Simulation summary

C on Si's site with added F near the interface of nitrided SiO2 on the polar faces of 4H-SiC, 0.7 Å into the 4H-SiC from interface 1, the Si face, (0001), of 4H-SiC against nitrided SiO2 by HISS (remark: one site in one model; the same calculation in HSE06 missed its lab check) => Fermi level above the 4H-SiC VBM at which charge states +1 and -1 have equal formation energy 2.02 eV